Computed values

crystal	space group	method	average distance from the Sb site to its 4 nearest neighbors [Å]
Ga5AlN5Sb	Cm	DFT-PBE	2.812
In2GaAlSb4	Cm	DFT-PBE	2.785
Ga3AlSb2As2	Cm	DFT-PBE	2.650
Y4SbO4Cl	C2/m	DFT-PBE	3.235
InGa3Sb3As	Cm	DFT-PBEsol	2.682